DFT results

We ran DFT-HSE06 on the Ca₃Mg₄Sc(110) surface (#123) (thickness t = 10.7 Å) and found that its work function φ is 3.3 eV.

When the AlNbRhRu(110) surface (#99) (thickness t = 6.3 Å) is calculated with DFT-HSE06, the work function φ is 4.6 eV.

We ran DFT-r2SCAN on the ordered Ba₀.₅Sr₀.₅(101̄0) surface (#164) (thickness t = 14.7 Å) and found that its work function φ is 2.4 eV.

When the (100) surface of Sn2HgBi2 (P-1) (4.4 Å film) is calculated with DFT-r2SCAN, the work function φ is 4.1 eV.

When the AuSr₂(001) surface (#58) (thickness t = 4.5 Å) is calculated with DFT-HSE06, the work function φ is 2.8 eV.

When a film with its surfaces parallel to the (0001) planes of Sn₂V (around 7 angstroms thick, outermost tin swapped out for germanium) is calculated with DFT-r2SCAN (remark: doubtful), the work function φ is 4.6 eV.

When the ordered ZrSb₀.₅As₀.₂₅P₀.₂₅(112̄0) surface (#164) (thickness t = 9.6 Å) is calculated with HSEsol, the work function φ is 4.0 eV.

We ran vdW-DF3-opt2 on an atomically thin sheet of ordered Hf₀.₅Zr₀.₅SnSe₄ (remark: doubtful) and found that its work function φ is 6.0 eV.

When the AsNpS(100) surface (#129) (thickness t = 5.7 Å) is calculated with DFT (LDA), the work function φ is 4.1 eV.

When the Br₆Tl₂W(101) surface (#87) (thickness t = 5.9 Å) is calculated with DFT-r2SCAN, the work function φ is 4.7 eV.

When the (010) surface of HfTi7N4 (Imm2) (3.5 Å film) is calculated with DFT-r2SCAN, the work function φ is 3.7 eV.

We ran DFT-PBEsol on the GeRuTa(112̄0) surface (#187) (thickness t = 10.6 Å) and found that its work function φ is 4.6 eV.

We ran DFT-PBEsol on a film with its surfaces parallel to the (100) planes of Au₂Cu₈Ge (~13 Å thick, indexed on the ordered crystal's axes, outermost Au replaced by Ag) and found that its work function φ is 4.8 eV.

When the S₂Sc₆SeTe₃(010) surface (#12) (thickness t = 17.4 Å) is calculated with DFT-PBEsol, the work function φ is 3.3 eV.

We ran vdW-DF-C09 on the Cu3Au-type Ir₃Ti(311) surface (thickness t = 4.6 Å) and found that its work function φ is 4.4 eV.

When the Au₆ScZr₂(100) surface (#12) (thickness t = 8.6 Å) is calculated with r2SCAN+SOC, the work function φ is 3.8 eV.

We ran DFT-PBEsol on the CuNiZr₂(010) surface (#11) (thickness t = 4.1 Å) and found that its work function φ is 4.0 eV.

We ran DFT-r2SCAN on the Co₂Cu₂Ni₃(100) surface (#107) (thickness t = 3.7 Å) and found that its work function φ is 4.2 eV.

When the InNTi₂ MAX phase(101̄0) surface (thickness t = 7.9 Å) is calculated with DFT (LDA), the work function φ is 3.6 eV.

When the (101) surface of Zr3NbCu2 (P4/mmm) (9.3 Å film) is calculated with rMS-RPBEl, the work function φ is 3.5 eV.

We ran DFT (LDA) on a film with its surfaces parallel to the (001) planes of AlSn₄ (with a thickness of about 13 Å) and found that its work function φ is 4.3 eV.

We ran DFT-PBEsol on the CGaV₃(110) surface (#63) (thickness t = 5.7 Å) and found that its work function φ is 3.8 eV.

We ran DFT-r2SCAN on the (010) surface of Hf5Ga (Cmmm) (19.6 Å film) and found that its work function φ is 4.2 eV.

When the As₂Cu₂Y(112̄0) surface (#164) (thickness t = 4.0 Å) is calculated with r2SCAN+SOC, the work function φ is 4.4 eV.

When the CuFeHf₂(110) surface (#123) (thickness t = 4.4 Å) is calculated with DFT-PBEsol, the work function φ is 4.0 eV.

When the BBrCl₄La₄(100) surface (#12) (thickness t = 8.6 Å) is calculated with DFT-r2SCAN, the work function φ is 2.8 eV.

We ran DFT-r2SCAN on the C₂TaTi(101̄0) surface (#164) (thickness t = 8.9 Å) and found that its work function φ is 4.2 eV.

When the Ag₂InSr₂(010) surface (#15) (thickness t = 9.1 Å) is calculated with HSE12s, the work function φ is 2.9 eV.

When an atomically thin sheet of ordered NbPtSe₁.₅S₀.₅Te₂ is calculated with DFT (LDA) (remark: doubtful), the work function φ is 4.7 eV.

We ran DFT-PBEsol on the Fe₂VW(110) surface (#123) (thickness t = 5.8 Å) and found that its work function φ is 4.7 eV.

When the (001) surface of Ta5Ru6Cu (Immm) (13.1 Å film) is calculated with vdW-DF2, the work function φ is 5.0 eV.

When the N₄TaZr₄(001) surface (#87) (thickness t = 4.6 Å) is calculated with DFT-PBEsol, the work function φ is 2.8 eV.